At the PBEsol (partly with r²SCAN force constants) + T-matrix and Boltzmann transport level, a substitutional tungsten impurity at the silicon site in 3C-SiC (1×10²⁰ cm⁻³ of defects in the +2 charge state, neglecting phonon-carrier scattering) (remark: the same calculation in r2SCAN missed its lab check on dopants that give free carriers; the defect's scattering is probably a little low; from a small supercell, whose images affect the defect strongly) shows a lattice thermal conductivity κL at 300 K including only the force-constant perturbation of the defect of 312 W/mK.